Calculations on the reaction O-GaMe2* + H2O → O-GaMe(OH)* + CH4 (co-reactant's ligand exchange; following O-H* + GaMe3 → O-GaMe2* + CH4; the grafted Ga is bonded to one O and one OH of the surface) on low-cristobalite SiO$_2$(101) with 4.9 single silanol groups per square nanometre (1.63 nm² cell) with r2SCAN+rVV10 yield a ZPE correction to the activation barrier, relative to the adsorbed state of -0.14 eV, a zero-point energy correction to the transition-state energy relative to the separated reactants of -0.04 eV, a zero-point energy correction to the adsorption energy before reaction of 0.10 eV and a change in the reaction energy on including ZPE, for separated reactants going to separated products of 0.04 eV.
Calculations on Si(111), with one Cl on each top Si atom with PBEsol ΔSCF on r2SCAN+rVV10 geometries yield a bulk-like Si 2p3/2 binding energy at about 6 Å depth (vacuum-level reference, calibrated using one measured line) of 105.14 eV.
With r2SCAN + Boltzmann transport, we obtain for SrCu$_2$Ga (R$\bar{3}$m) (remark: this method missed its lab check) an electron mean free path λ along a at 295 K, from the ρλ product and the phonon-limited resistivity of 9.05 nm, an electron mean free path in the c direction at 295 K, as the ρλ product over the electron-phonon resistivity of 4.98 nm, a current-weighted average electronic mean free path in the a direction at 295 K of 9.68 nm and a current-weighted average electronic mean free path in the c direction at 295 K of 7.11 nm.
Calculations on a Pca2_1 ZrO$_2$ (100) slab in vacuum (6 cation layers) (polar axis c, with 2 H2O taken up on each face per 26 Å² cell) with one-shot HSE06 on r2SCAN+rVV10 orbitals and geometries (remark: not checked against measurements; sensitive to the arrangement of H; the k-mesh can miss a band edge) yield an electron affinity from the bulk CBM, averaged over both surfaces of 1.43 eV.
With B2GP-PLYP-D3(BJ)//ωB97X-D3(BJ), we obtain for the gas-phase dissociation SiCl(NMe2)2 → Si(NMe2)2 + Cl (remark: not checked against measurements) a bond dissociation energy at 0 K of 2.89 eV.
With optB88-vdW//rev-vdW-DF2, we obtain for the Cl-elimination step cyclo[CH(SiCl$_2$)CHCHCHCH]* → cyclo[CH(SiCl)CHCHCHCH]* + Cl* on a CoSi$_2$(110) slab with Co/Si termination (remark: the same calculation in rev-vdW-DF2 missed its lab check) an E$_a$ from the adsorbed reactant of 0.22 eV.
Calculations on a silicon vacancy (V$_{Si}$) in titanium monosilicide (Pnma) with RPBE + transition-state theory with r2SCAN vibrations (remark: the same calculation in r2SCAN missed its lab check on diffusion in compounds) yield a log10(D$_{defect}$,c / cm² s⁻¹) at 300 °C of -24.0.
Calculations on a Ga atom (bonded to 5 O; 3.68 Å from the defect) at interstitial H (charge -1; as H on metal; nearest metals In at 1.9 Å, In at 1.9 Å, Zn at 2.7 Å, In at 3.2 Å and In at 3.3 Å) in a-InGaZnO (In:Ga:Zn = 3:2:1) with HSE06 on r2SCAN geometries (remark: such values missed their lab check; a learned potential made the glass; usually not the lowest form at this charge) yield a C_Q(⁷¹Ga) of -16.7 MHz.